Computed values

With vdW-DF3-opt2, we obtain for cubic Hg3 S4 Sn1 (Pm3̄m) (in the unit cell of Pb₃SnS₄) a D(E) averaged from about 0.2 eV below to about 0.2 eV above EF of 0.255 states/eV per atom.

With GGA-PBEsol, we obtain for monoclinic In5 Sn2 (C2/m) (uniaxial strain ∥ [100]: +1%) (remark: doubtful) a D(E) averaged from about 0.2 eV below to about 0.2 eV above EF of 0.450 states/eV per atom.

Calculations on tetragonal Co1 Fe5 Ni2 Pd2 (P4/mmm) (+1% (001) biaxial strain) with HISS yield a D(E) averaged from about 0.2 eV below to about 0.2 eV above EF of 0.325 states/eV per atom, a DOS spin polarization near EF of -42.20 % and a largest local magnetic moment (spin contribution) of 3.482 Bohr magnetons.

With r2SCAN meta-GGA, we obtain for CeIr3B (Pm-3m) (-2.4% biaxial strain in the (001) plane, other dimensions held) a D(E) averaged from about 0.2 eV below to about 0.2 eV above EF of 1.011 states/eV per atom, a DOS spin polarization near EF of 73.90 % and a largest local magnetic moment (spin contribution) of 0.349 Bohr magnetons.

With rVV10, we obtain for 1T-TiTe₂ (P3̄m1) (uniaxial strain ∥ [112̄0]: -1%) a D(E) averaged from about 0.2 eV below to about 0.2 eV above EF of 0.518 states/eV per atom, a mean carrier speed at the Fermi energy of 3.808 10⁵ m/s, an energy relative to the unstrained structure of 0.540 meV/atom and a uniaxial stress (tension positive) of -0.659 GPa.

With HISS, we obtain for monoclinic Mn1 Pt6 Rh2 (C2/m) (remark: not the ground state) a D(E) averaged from about 0.2 eV below to about 0.2 eV above EF of 0.481 states/eV per atom, a DOS spin polarization near EF of -22.98 % and a largest local magnetic moment (spin contribution) of 4.296 Bohr magnetons.

With r2SCAN meta-GGA, we obtain for Ti2CuAl (Pmmm) (at 12 GPa) a D(E) averaged from about 0.2 eV below to about 0.2 eV above EF of 0.724 states/eV per atom.

With vdW-DF, we obtain for orthorhombic La4 Pt1 Se3 (Cmmm) (uniaxial strain ∥ [010]: +1%) a D(E) averaged from about 0.2 eV below to about 0.2 eV above EF of 0.725 states/eV per atom.

Calculations on Zr4Cu (C2/m) with GGA-PBEsol yield a D(E) averaged from about 0.2 eV below to about 0.2 eV above EF of 1.079 states/eV per atom.

Calculations on tetragonal Au2 Co1 Ni2 (I4mm) with r2SCAN meta-GGA yield a D(E) averaged from about 0.2 eV below to about 0.2 eV above EF of 0.871 states/eV per atom, a DOS spin polarization near EF of -63.41 % and a largest local magnetic moment (spin contribution) of 2.013 Bohr magnetons.

Calculations on orthorhombic B1 Mg2 Pt4 (Cmmm) (-3% (001) biaxial strain) with GGA-PBEsol yield a D(E) averaged from about 0.2 eV below to about 0.2 eV above EF of 0.298 states/eV per atom, an energy relative to the unstrained structure of 34.19 meV/atom and an average in-plane normal stress (+ tensile, − compressive) of -13.15 GPa.

Calculations on tetragonal B1 Ni2 (I4/mcm) with BEEF-vdW yield a D(E) averaged from about 0.2 eV below to about 0.2 eV above EF of 0.636 states/eV per atom.